Simulation summary

## Pca2₁ Hf0.25Zr0.75O2 with 6.25% Ti on the cation sites, stress-free, one quasi-random Zr23Hf7Ti2O64 cell, single domain, axis 1 the long one and 3 along the polarization as counted from fluorite
HSE results
remark: not checked against measurements
second-order elastic constant C11: 284 GPa
second-order elastic constant C22: 388 GPa
second-order elastic constant C33: 385 GPa
second-order elastic constant C23: 117 GPa
second-order elastic constant C13: 68 GPa
second-order elastic constant C12: 101 GPa

## ordered Ga0.125Al0.875N (Cm, no. 8), C substituting for Al, an ordered alloy, on the 4b site with 4 N neighbours at a mean 1.89 Å
r2SCAN with HSE06 band edges results
remark: a charge may not be stable; this method missed its lab check
lowest stable charge state q: -3 e

## single S atom adsorbed on clean InAs(110)
GGA-PBEsol results
remark: the same calculation in r2SCAN+rVV10 missed its lab check on barriers
adatom migration barrier for hopping in the most favorable direction: 0.756 eV
hopping barrier in the direction with the second-lowest diffusion barrier: 0.912 eV

## V_O + F near the interface of m-HfO2(001) on amorphous SiO2, 0.7 Å into the monoclinic HfO2 from interface 1
HSE results
remark: one site in one model; not checked against measurements
energy released on binding a free F atom, with the defect in charge state +1 both before and after: 6.77 eV
binding energy (positive if bound) relative to a free F atom (Fermi level at the VBM of monoclinic HfO2): 2.86 eV
binding energy (positive if bound) relative to a free F atom (Fermi level at mid-gap of monoclinic HfO2): 5.70 eV

## Ti substituting for Ta in amorphous Ni50Ta50, mean over sites
PBEsol on r2SCAN geometries results
remark: the same calculation in r2SCAN missed its lab check; a learned potential made the glass; only 2 sites gave a value; sites were chosen for an easy hop of the host's atom
difference in vacancy-mediated diffusion activation energy from Ta self-diffusion, taken as barrier difference less vacancy binding energy: -0.13 eV

## non-polar orthorhombic (Pbcn) Hf0.5Zr0.5O2 with Se on 3.12% of the anion sites, stress-free, one quasi-random Hf16Zr16O62Se2 cell
r2SCAN+rVV10 results
effective coordination of Se atoms: 3.8
mean bond length of selenium atoms: 2.617 angstrom

## 4H-silicon carbide, complex of Ti substituting for Si and As substituting for Si, 4H polytype, charge 0, spin 1/2, on the hexagonal site of Si and the quasi-cubic site of Si, about Cs symmetry, nucleus: Si with 4 C at 1.84 to 1.91 Å, 3.0 Å from the atom with the most spin
PBEsol on HSE06 geometries results
remark: the isotropic part lacks core polarization
isotropic part of the ²⁹Si hyperfine tensor: -52.2 MHz
b(²⁹Si) (A∥ = a + 2b): -0.86 MHz

## gaseous WO2(OtBu)2, name: bis(tert-butoxo)dioxotungsten
binary-encounter-Bethe (BEB) theory on G0W0 levels//ωB97X-D3(BJ) results
remark: not checked against measurements
maximum total ionisation cross section by electron impact: 33.4 Å²
energy of the electron-impact ionisation cross-section maximum: 80 eV

## Si monovacancy near the interface between Al2O3 and Si(001), 0.4 Å into the Si from interface 2, the lower (001) face of Si against Al2O3, at a site bonded to 2 O + 2 Si, Fermi level at the VBM of Si, against Si
r²SCAN results
remark: one site in one model; includes a wider rearrangement of the stack; the carrier is trapped on other atoms nearby; its rebonding leaves an atom further out short of a bond; not converged with the cell's size; not checked against measurements
defect formation energy in charge state +1: 3.53 eV

## monoclinic hafnium oxide, complex of a vacant O site and Sr substituting for Hf, on the O site with 3 Hf neighbours at a mean 2.08 Å, net spin 0 μB at charge +2 and 1 μB at charge +1, in a metastable form at charge +2
DD-r2SCAN results
remark: may be a broken-symmetry spin state; one charge is never the lowest (negative U); the host also self-traps holes; such values missed their lab check
optical ionization energy (vertical) for hole detrapping from charge +2: 2.30 eV

## rearranged form of amorphous Al2O3 with F, then modified (O replaced by 2 F: 0.9 per nm²), recoil ejection of AlF from the surface, kick along the outward normal to the group AlF as a whole with ligands that it shared with its neighbours, which has 3 Al-O, 1 Al-F and 1 F-Al bonds to the surface and whose Al lies 3.95 Å below the highest atom, 1.11 nm² cell at 0 K, one trajectory after a recoil of 27.5 eV
r2SCAN molecular dynamics results
remark: a learned potential made the glass
height gain of the AlF after 5.09 fs: 0.54 angstrom
height gain of the AlF after 10.61 fs: 1.07 angstrom
height gain of the AlF after 16.87 fs: 1.57 angstrom
height gain of the AlF after 23.86 fs: 2.02 angstrom
height gain of the AlF after 33.2 fs: 2.52 angstrom
height gain of the AlF after 43.93 fs: 3.03 angstrom

## monoclinic ZrO2 (P21/c), C on O's site, on the O site with 3 Zr neighbours at a mean 2.09 Å, net spin 2 μB at charge +2 and 1 μB at charge +1, in a metastable form at charge +2
r2SCAN + one-dimensional multiphonon theory with HSE06 coupling results
remark: one charge is never the lowest (negative U); other routes probably dominate; such values missed their lab check badly, and real capture can be far faster
electron capture cross section by direct multiphonon emission at 300 K for the defect in charge state +2: 1.2e-18 cm²

## bixbyite indium oxide (Ia-3, no. 206), Ni substituting for In, S6-symmetric In site, charge -1, 2 unpaired electrons
GGA-PBEsol results
on-site force constant of Ni along the softest direction: 7.4 eV/Å²
middle eigenvalue of the on-site force-constant matrix of Ni: 10.1 eV/Å²
maximum principal value of the onsite force-constant tensor Φ_ii of the nickel atom: 10.1 eV/Å²

## B-niobium pentoxide (C2/c, no. 15), Ba substituting for Nb
DD-RSH-CAM results
zero-phonon line energy E_ZPL for capture of a hole by the defect with charge -1: 2.43 eV
reorganization energy for hole capture by the q = -1 defect: 1.48 eV
average phonon energy for hole capture in charge state -1: 80 meV
lower limit on the Huang–Rhys factor for hole capture by a center of charge -1: 18.5
classical hole capture barrier from the configuration coordinate diagram (initial charge -1): 0.15 eV
free-to-bound emission peak (radiative hole capture, initial q = -1): 0.95 eV

## nitrogen interstitial in the subsurface region of TaSi2(10-12) (Si-terminated), the most weakly bound atom of an adsorbed layer of 9.8 N atoms/nm² (10 per cell), with the others left on the surface, most stable site up to 2.15 Å deep
r2SCAN+rVV10 on rescaled rev-vdW-DF2 geometries results
remark: the same calculation in rev-vdW-DF2 missed its lab check on pure metals; the layer reconstructs the surface, and other reconstructions may be lower; metastable, as a structure with a displaced host atom lies lower
energy relative to adsorbed N: -0.02 eV

## gas-phase dissociative ionization e⁻ + Co(CO)2(NO)(thf) → Co(CO)(NO)(thf) + CO⁺ + 2 e⁻, thf: tetrahydrofuran
ωB97M-V//ωB97X-D3(BJ) results
remark: not checked against measurements; spin-contaminated
thermodynamic threshold (T = 0 K): 15.16 eV

## clean Si(001)-2×1, strained by −1.5% in its plane, reaction Bi (adatom) + Si (top layer) → Bi (top layer) + Si (adatom) (an adatom's exchange into the top layer), 2.29 nm² cell
rev-vdW-DF2//r2SCAN+rVV10 results
remark: not checked against measurements; a structure isn't fully relaxed; its electronic state is in doubt; may be too high, as neighbouring dimers tilt alike at a saddle
E_a: 1.15 eV
reverse reaction barrier: 1.28 eV

## one Sr atom on suspended graphene with a V2 defect whose 4 dangling-bond atoms are exchanged alternately for N and O
HSE06+rVV10 on r2SCAN+rVV10 geometries results
remark: the same calculation in r2SCAN+rVV10 missed its lab check
binding energy at the most stable site, relative to the free atom (positive = bound): 3.78 eV
E_TS − E_free atom for penetration through the sheet: -1.69 eV
relative energy of the deepest site (zero: adatom on pristine sheet): -2.77 eV
E_TS for penetration vs. adatom on the pristine sheet: -0.67 eV

## aqueous cleavage of the Si-N bond of Si(SiH3)3-NHSiH3 (a cluster model of silicon-rich nitride) by acid hydrolysis with H3O⁺, 3 further explicit waters, etchant at 1 mol/L, associative path
ωB97M-V/SMD//B3LYP-D4 results
remark: this method missed its lab check; rough, as its top isn't a saddle; ωB97M-V's Si-N barriers are far below those from measured etch rates
contribution of the gas-phase electronic energy to Δ‡G at T = 25 °C: -39.0 kJ mol⁻¹
implicit solvation term in ΔG‡ (25 °C): 18.6 kJ mol⁻¹
contribution of the zero-point energy change to the free energy of activation at 25 °C: 9.0 kJ mol⁻¹
ΔH_therm contribution to ΔG‡(25 °C): 3.1 kJ mol⁻¹
activation entropy term −TΔS‡ at 25 °C: 48.0 kJ mol⁻¹

## bare rutile GeO2(110), ordered monolayer of the alcohol C10H5F17O (R-OH → RO* + H*, R = 1H,1H,2H,2H-perfluorodecyl, H* on a surface anion), 2.24 molecules per nm², 2 per cell
optB88-vdW on rev-vdW-DF2 geometries results
remark: not checked against measurements; sensitive to the slab's thickness
reaction energy per molecule relative to the uncoated surface and gas-phase molecules (negative = favorable): -2.56 eV

## scandium- and tungsten-codoped Hf0.5Zr0.5O2, space group Pbcn (No. 60), cation-site fractions 12.5% Sc and 6.25% W, stress-free, one quasi-random Hf13Zr13Sc4W2O64 cell
r2SCAN+rVV10 results
V/N_cation: 36.40 Å3

## a-Ga-Zn-O (cation ratio Ga:Zn = 1:1), O atom (bonded to 2 Ga and 2 Zn; 2.71 Å from the defect) at an O vacancy holding one H (charge -1; as H on metal; the missing O was bonded to 2 Ga and 1 Zn; nearest metals Zn at 1.7 Å, Ga at 1.7 Å, Ga at 2.1 Å, Zn at 3.4 Å and Ga at 3.5 Å)
LAK on r2SCAN geometries results
remark: such values missed their lab check; a learned potential made the glass; metals trap two of the electrons
¹⁷O quadrupole coupling constant (C_Q): -2.40 MHz

## aqueous cleavage of the Si-O bond of Si(OH)2F-OH by F⁻ with NH4⁺, 3 further explicit waters, etchant at 1 mol/L, its parts already together, associative path
r2SCAN-D4/SMD//B3LYP-D4 results
remark: this method missed its lab check; in ωB97M-V/SMD it lies below a neighboring minimum, so is no barrier from that side
G_rel of the 2nd TS (2 H transfers, T = 25 °C, zero at isolated reactants): 25.9 kJ mol⁻¹

## bare (010) face of beta-phase Ga2O3, reaction GaCl3(en)* + 3 H* (on O) → Ga vacancy holding 3 H + GaCl3(en)(g) (en = ethylenediamine) at a top Ga atom (originally bonded to 3 O), 1.37 nm² cell
ωB97M-V//r2SCAN+rVV10 results
remark: not checked against measurements; a state may be metastable; the surface is metastable, as it has a lower form
ΔE_des of the etch product: 4.09 eV